[GGA-PBEsol] Mg substituting for Ni at the Σ3 (112)[1-10] symmetric tilt grain boundary in CsCl-type NiAl, 1.24 solute atoms per nm² (remark: not checked against measurements): minimum E_seg with respect to an equivalent bulk NiAl site (negative if bound) = -0.47 eV
[r²SCAN] diffusion of the Co vacancy along the Σ5 (310)[001] symmetric tilt grain boundary in fluorite CoSi2 (remark: not checked against measurements): migration activation energy E_a,m parallel to [001] = 2.72 eV, migration activation energy E_a,m parallel to [13̄0] = 3.63 eV, migration barrier along the easiest direction, referenced to bulk = 0.09 eV, migration barrier in the easiest direction minus the bulk's, plus the segregation energy = -1.25 eV
[r2SCAN on r2SCAN+rVV10 geometries] adsorbate-free β-Si₃N₄(0001), C atom (in C4H11NSi; bonded to 3 H and N; C-N 1.51 Å) of reacted SiMe3(NMe2) (split into C4H11NSi (on N and Si), H (on N) and CH3 (on Si)), coverage = 0.67/nm2 (remark: the surface is metastable, as it has a lower form; other products may be lower): ground-state Bader charge of C = 0.24 e, q_Bader(C) with the core hole (hole charge included) = -0.81 e, extra electrons in the adsorbate's Bader volumes with the core hole relative to the ground state (overestimate of charge transfer) = 0.17
[PBEsol (partly with r2SCAN force constants) + T-matrix and Boltzmann transport] wurtzite GaN (space group P6₃mc, #186), In_Ga, direction-averaged, at a neutral defect density of 1e20 cm^-3 (remark: the same calculation in r2SCAN missed its lab check): drop in κ_lat at T = 300 K = 37 %, additional thermal resistivity at 300 K = 2.6 m K/kW
[r2SCAN on HSE06 geometries] HfZrO4 (space group Pc), interstitial O, polar orthorhombic phase, Hf and Zr in alternate (001) planes, charge +1, spin 1/2, about C1 symmetry, nucleus: O with 2 Zr at 2.13 to 2.32 Å and 2 Hf at 2.15 to 2.23 Å, 2.57 Å from the atom with the most spin (remark: this charge is never the stable one): ¹⁷O C_Q = -1.14 MHz, Voronoi spin population of the atom = 0.017 electrons
[transition-state theory on optB88-vdW//r2SCAN+rVV10] amorphous HfO₂ with 6.7 OH/nm², reaction [C6H5S]* + Hf(NMe2)4 → NMe2* + [C6H5S]Hf(NMe2)3 (Hf(NMe2)4 = tetrakis(dimethylamido)hafnium) at a full inhibitor layer of benzenethiol (bound by PhSH + OH* → C6H5S* + H2O; 4.2 per nm²), less one molecule per cell,, supercell area 1.19 nm², p_gas = 10 Pa (remark: not checked against measurements; from a constrained structure, not a true saddle; one patch of a glass that a learned potential made; the separated products may be too high; the true top may be higher; with estimated vibrations): log10(net TOF / s⁻¹) at 150 °C, without competing reactions = 3.1, log10(net TOF / s⁻¹) at 250 °C, without competing reactions = 1.9, log10(net TOF / s⁻¹) at 350 °C, without competing reactions = 0.7
[HSE06 on r2SCAN+rVV10 geometries] P42/nmc-phase HfO₂ with 3.12% O-site vacancies left uncompensated, no external stress, supercell composition Hf₃₂O₆₂ (remark: the same calculation in r2SCAN+rVV10 missed its lab check): E − E_Pca2_1 = 69.3 meV per formula unit
[r2SCAN-D4//ωB97X-D3(BJ)] gas-phase dissociative electron attachment e⁻ + Ta(NtBu)(NH2)3 → Ta(NtBu)(NH2)2⁻ + NH2 (remark: not checked against measurements): thermodynamic energy threshold E_thr at 0 K = 3.86 eV
[ωB97M-V/SMD//B3LYP-D4] aqueous oxidation of the Si-P bond of SiH2(OH)-PH2 (a cluster model of phosphorus-doped silicon) by HO2⁻, stepwise oxidative pathway, 1 M etchant, 3 added explicit waters (remark: this method missed its lab check): contribution of the gas-phase electronic energy to Δ‡G at T = 25 °C = 11.0 kJ mol⁻¹, continuum solvation component of the Gibbs free energy barrier at 25 °C = 27.2 kJ mol⁻¹, ZPE part of the Gibbs barrier (25 °C) = 1.1 kJ mol⁻¹, thermal enthalpy contribution to ΔG‡ at 25 °C = -3.7 kJ mol⁻¹, entropic barrier −TΔS‡ at 25 °C = 12.2 kJ mol⁻¹
[r2SCAN + harmonic transition-state theory] Pd (space group Fm3̄m, #225), Sᵢ diffusion (remark: not checked against measurements; run without spin, though r2SCAN would give the crystal moments; most of the impurity would be trapped at vacancies, so a measured diffusivity would be lower): log₁₀ D (D in m²/s) at 100 °C = -21.0, log₁₀ D (D in m²/s) at 400 °C = -14.4, log₁₀ D (D in m²/s) at 800 °C = -11.3, diffusion E_a (local Arrhenius slope, 400 °C) = 1.10 eV, log10 of the diffusion pre-exponential factor D_0 (m²/s) at 400 °C = -6.1
[RPBE] Si (space group Fd-3m), ordered alloy with C on 1 of 8 Si sites, neutral Si7C cell of symmetry P-43m, in tension along [111], other stresses relaxed (remark: not checked against measurements; earlier instabilities weren't tested): ideal tensile strength σ_ideal at the first Cauchy stress maximum = 16.2 GPa, nominal tensile strain at the stress maximum = 11.9 %, Δσ_ideal/σ_ideal(pure host) = -11.6 %
[r2SCAN+rVV10 with HSE06 band edges + a hydrogenic model with r2SCAN's band mass] rhombohedral Sb₂Te₃ (space group R3̄m, #166), Ge_Sb, growth conditions chosen to minimise the dopant's formation energy, chemical potentials of 0 eV (Ge) and -0.14 eV (Sb) referenced to the elements (remark: an unsure finite-size correction; not checked against measurements): E_f(q = 0, E_F = E_VBM) = 0.10 eV
[r2SCAN with semicore states] amorphous InGaZnO4 (cooled at 3 K/ps), O atom (bonded to 1 In, 1 Ga and 1 Zn at 1.85 to 2.22 Å), defect-free, quenched sample 5 (remark: such values missed their lab check; a learned potential made the glass): ¹⁷O C_Q = 3.71 MHz
[r2SCAN on HSE06 geometries] alpha-quartz SiO2 (space group P3221), As on Si's site next to F on O's site, charge -1, spin 1/2, about C1 symmetry, nucleus: O with 1 Si at 1.58 Å and 1 As at 2.04 Å, 2.04 Å from the atom with the most spin (remark: this charge is never the stable one; in a test radical the isotropic part was over 25% off the all-electron value): isotropic hyperfine interaction with the oxygen-17 nucleus = -40.0 MHz, anisotropic part b of the ¹⁷O hyperfine interaction (A∥ = a_iso + 2b) = -11.3 MHz
[PBEsol ΔSCF on r2SCAN geometries] Mo(110)/a-Al₂O₃/Mo(110) stack with 6.2 extra O atoms per nm², Mo atom (bonded to 13 Mo at 2.54 to 3.31 Å; 2.3 Å into the electrode from the electrode's outer plane) in a stack (remark: atoms' shifts narrowly missed their lab check; one small model of the interface; the stack has a lower, rebuilt form): E_B(Mo 3d5/2) relative to E_F, calibrated to one measured peak = 228.18 eV, ΔBE (Mo 3d, vs. electrode-interior mean) = 0.05 eV, Mo 3d BE shift due to initial-state effects, relative to the average BE inside the electrode = 0.01 eV, Mo 3d final-state shift (screening part only) relative to the electrode-interior mean = 0.04 eV
[LC-ωPBE-D3(BJ)/SMD//B3LYP-D4] Si–N bond cleavage by aqueous HF₂⁻ in the silicon nitride cluster model Si(NH₂)(OH)₂-N(SiH₃)₂, associative pathway, 3 additional explicit waters, etchant concentration 1 mol/L (remark: this method missed its lab check; probably overstates the barrier, as another protonated group would leave first; ωB97M-V's Si-N barriers are far below those from measured etch rates): ΔG‡(25 °C, largest rise from reactants or any earlier minimum) = 62.6 kJ mol⁻¹, log10 of the pseudo-first-order Eyring rate constant per bond in s⁻¹ at 25 °C and 1 mol/L etchant = 1.8